First-principles data

Formula  System  Method  Remark  Integrated p spin density inside the atomic PAW sphere [electrons]
beta-silicon nitride  point defect Hg_Si, charge -3, spin 1/2, about Cs symmetry, nucleus: N with 3 Si at 1.74 to 1.79 Å, 2.61 Å from the atom with the most spin  DFT-HSE06  this charge is never the stable one  0.054